WN (tungsten mononitride) (#194), at 8 GPa | r2SCAN (remark: doubtful: it includes the strain energy of another functional's geometry) | enthalpy relative to the WC-type phase -90.89 meV atom⁻¹